DFT results

| crystal | case | method | remark | nuclear stopping cross-section S_n(E) at E = 113 eV [eV Å²] | nuclear stopping cross-section S_n(E) at E = 340 eV [eV Å²] | nuclear stopping cross-section S_n(E) at E = 1133 eV [eV Å²] | nuclear stopping cross-section S_n(E) at E = 3400 eV [eV Å²] |
|---|---|---|---|---|---|---|---|
| isolated neutral Li–Cr atom pair | lowest-energy state found, classical scattering from the repulsive branch, Li incident on Cr at rest, as a function of laboratory energy | scalar-relativistic r2SCAN | not checked against measurements | 36.2 | 52.5 | 70.0 | 76.8 |